First-principles data

compound	space group	case	method	remark	result
AgAsK2	Cmcm	-	DFT (PBEsol)	doubtful	static permittivity 12.2
HfRh3	Pm-3m	Ta substituting for Hf, 1 in 8	r2SCAN+SOC	-	density of states within about 0.4 eV of the Fermi level 0.815 states/eV per atom